Simulation summary

When Al$_{3}$S$_{4}$ (space group Fd$\bar{3}$m, #227) is calculated with DFT-PBEsol, the density of states within about 0.4 eV of the Fermi energy is 0.240 states/eV per atom and the ΔE (vs. C2/m phase) is -16.16 meV atom⁻¹.